Simulation summary

| Compound | Symmetry | Case | Theory | Calculated band gap [eV] |
|---|---|---|---|---|
| orthorhombic Ti6AlSn | Pmm2, orthorhombic | - | PBEsol | 0.00 |
| tetragonal CaPdAgPb2 | I-4m2, tetragonal | - | WC | 0.00 |
| tetragonal CsHBr2 | I4/mcm, tetragonal | lattice fixed to that of TlHBr2 | DD-RSH-CAM | 7.66 |
| trigonal SrBa2Te3 | P-3m1, trigonal | - | HSE06 | 2.33 |
| triclinic C4H8N10O8 | P-1, triclinic | - | HSEsol | 3.70 |
| orthorhombic Ta3W13 | Amm2, orthorhombic | at p = 10 GPa | PBEsol | 0.00 |
| C3H5I5NNb | Pna21 | - | HISS | 1.87 |
| hexagonal HfMo6P4 | P-6m2, hexagonal | at p = 1.5 GPa | HSE06 | 0.00 |
| rhombohedral RuZrNbN2 | R3m, rhombohedral | -2% strain applied along the [0001] axis | r2SCAN | 0.00 |
| monoclinic Ba3Ag3AuIn2 | Cm, monoclinic | under biaxial strain of +1% in the (100) plane | HSE06 | 0.00 |
| monoclinic Al4N3P | Cm, monoclinic | - | LAK | 1.20 |
| monoclinic Co3NiAl2 | Cm, monoclinic | under biaxial strain of +1.6% in the (100) plane | r2SCAN | 0.00 |
| monoclinic CdHgZn2Se4 | Pm, monoclinic | - | GW (G0W0 from PBEsol) | 1.02 |
| monoclinic Pb2Cd2SSe3 | Cm, monoclinic | lattice fixed to that of Pb2Zn2SSe3 | PBEsol | 0.00 |
| Sc5Sb4S | I4/mmm | - | r²SCAN+SOC | 0.00 |
| Pt2NiSi3 | R3m | -3% biaxial strain in the (11-20) plane | HISS | 0.00 |